Calculated properties

Within r2SCAN+rVV10, an isolated slab with 6 metal-atom layers built from bulk non-polar Pbcn HfO2 in the (100) orientation (indexed on a 4.9 × 5.7 × 5.2 Å cell, with 1 H2O taken up on each face per 30 Å² cell) (remark: not checked against measurements; sensitive to the arrangement of H; the k-mesh can miss a band edge) is found to have a mean electron affinity χ of the two faces, referenced to the bulk conduction band minimum of 2.14 eV.